Simulation summary

crystal; symmetry; system; method; lowest optical phonon frequency at Γ (imaginary shown as negative) [cm-1]
GeSi₃; P2/m, monoclinic; -0.5% (010) biaxial strain; GFN1-xTB (tight binding); 66.68